Computed values

Compound & Case & Method & Result \\
\hline
the gas-phase oxidative addition CoCl2 + SiH4 → CoH(SiH3)Cl2 & - & ωB97X-D3(BJ) & Hirshfeld partial charge on the Co atom of the first reactant 0.44 e; length of the reacting Si–H bond in the second reactant 1.48 Å; Si-H Mayer BO (reacting bond, reactant 2) 0.96; charge on the silicon centre in the second reactant by Hirshfeld partitioning 0.29 e \\
gas-phase reaction CoCp(CO) + SiF(OH)(OSiH3)2 → CoH(OSiF(OSiH3)2)Cp(CO) & second reactant: a molecular model of a silanol beside a fluoride; surface modeled: silica & ωB97X-D3(BJ) & Hirshfeld partial charge on the Co atom of the first reactant 0.15 e; length of the reacting H–O bond in the second reactant 0.96 Å; H-O Mayer BO (reacting bond, reactant 2) 0.93 \\
the gas-phase oxidative addition Co(CO)3 + SiH4 → CoH(SiH3)(CO)3 & - & ωB97X-D3(BJ) & Hirshfeld partial charge on the Co atom of the first reactant 0.06 e; length of the reacting Si–H bond in the second reactant 1.48 Å; Si-H Mayer BO (reacting bond, reactant 2) 0.96; charge on the silicon centre in the second reactant by Hirshfeld partitioning 0.29 e \\
gas-phase reaction CoCp(CO) + Si(OH)(NH2)3 → CoH(OSi(NH2)3)Cp(CO) & second reactant: a molecular model of a silanol on nitride; surface modeled: silicon nitride & ωB97X-D3(BJ) & Hirshfeld partial charge on the Co atom of the first reactant 0.15 e; length of the reacting H–O bond in the second reactant 0.96 Å; H-O Mayer BO (reacting bond, reactant 2) 0.94 \\